Co6Fe2NiY3 (C2/m), v_Y (q = 0) (16-fold site), supercell of 36 atoms by r2SCAN+rVV10 -> electronic DOS in a window of about ±0.4 eV centered on the Fermi energy 0.806 states/eV per atom, electron spin polarization in an energy window around E_F -54.85 %, net spin magnetic moment per cell 41.09 Bohr magnetons, maximum site-projected spin moment 2.889 Bohr magnetons
C5GeSi5Sn (P3), P_Si (site 1 of 3), 1-in-15 replacement by r2SCAN -> substitution energy 1.89 eV
(001) Bi4Ti surface (C2/c), 6.8 Å slab by HISS (remark: doubtful) -> calculated band gap E_g 0.26 eV
AuCrPt2 (P4/mmm) by PBEsol -> electronic DOS in a window of about ±0.4 eV centered on the Fermi energy 0.847 states/eV per atom, electron spin polarization in an energy window around E_F 73.97 %, maximum site-projected spin moment 3.026 Bohr magnetons
LaSi3Ta, (11-20) surface slab, approximately 9 Å thick, indexed in the ordered unit cell, with Ga on the outermost Si sites by PBEsol -> mean NN distance 2.630 Å, z_max − z_min of the atomic positions 9.018 Å, separation between a replacement atom and the closest atom in the rest of the thin film 2.580 Å
TlI3 (Pnma), (001) surface, 14.4 Å film by WC -> electron affinity (EA) 4.22 eV
(110) AlIrMgTi surface (F-43m), 4.4 Å slab by HSE12 -> calculated band gap E_g 0.51 eV
(010) Ag2S2SeTe surface (Cmc21), 8.4 Å slab by optB88-vdW -> ionization potential (IP) 5.53 eV
ordered Zr0.5Ti0.5Pd3 (P63/mmc) by r2SCAN+SOC -> electronic DOS in a window of about ±0.4 eV centered on the Fermi energy 0.328 states/eV per atom, mixing enthalpy with respect to P63/mmc TiPd3 and P63/mmc ZrPd3 10.27 meV atom⁻¹
HgNaPbSb (F-43m) by MACE-MPA-0 (machine-learned potential) -> bulk elastic modulus 29 GPa
U2RuC2 (I4/mmm) by LDA -> electronic DOS in a window of about ±0.4 eV centered on the Fermi energy 1.571 states/eV per atom, maximum site-projected spin moment 0.000 Bohr magnetons
Cl2I2In2RbTl (P2/m) by HSE06 (remark: doubtful) -> effective mass of electrons 0.47 m₀